r2SCAN meta-GGA gives a Si dangling bond (backed by three Si) with added CH3 near the interface of SiO2 on Si0.75Ge0.25(001) strained to Si (at a depth of 0.8 Å in the Si0.75Ge0.25 from interface 2) (remark: one site in one model; shallow levels aren't counted; a lower structure may be missing; its depth differs with its charge) a charge state with the lowest formation energy at every Fermi level in the Si0.75Ge0.25 gap of 0.00 e.